Calculated properties

Task: estimate the GGA-PBE result for Mo3CrN4 [P-6m2] (-1.6% biaxial strain in the (0001) plane).
Answer: computed electronic band gap 0.0 eV

Q: What does DFT-LDA give for Ca2TaTiO6 [P4/mmm] (at 2.5 GPa)?
A: The volume is 12 Å^3/atom.

Q: What does MACE-MPA-0 (machine-learned potential) give for AgAl₉CuIr [P4mm, no. 99] (biaxial ε∥ = +2.25%, (001) plane)?
A: The volume is 16 Å^3/atom.

Experimentally, unstrained LaAlO3 (perovskite, R-3c) has a = 3.778 Å (pseudocubic one-formula cell). Experimentally, unstrained LaAlO3 (pseudocubic perovskite, R-3c) has a density of 6.51 g/cm³ (single crystal, 298 K).
Task: estimate the DFT-LDA result for rhombohedral LaAlO3 [R-3c] (+3% biaxial strain in the (11-20) plane).
Answer: unit-cell edge length a 5.406 angstrom, lattice constant c 13.34 angstrom, density 6.473 g/cc, mean nearest-neighbour (NN) spacing 2.024 angstrom, d_min(Al–first shell) 1.891 angstrom and longest center-to-vertex distance in the Al coordination polyhedron 1.931 angstrom